DFT-r2SCAN predicts that diffusion of the interstitial N along the (112)[1-10] symmetric tilt grain boundary in C11b WSi2 (remark: not checked against measurements) has a defect segregation energy with respect to bulk WSi₂ (negative = bound) of -1.47 eV.